Simulation summary

compound	space group	method	computed E_g^dir [eV]	crystallographic density D_x [g/cc]	energy above the convex hull of competing phases [meV/atom]
monoclinic TlCuO	P2_1/m, No. 11	HSE06	1.63	7.09	20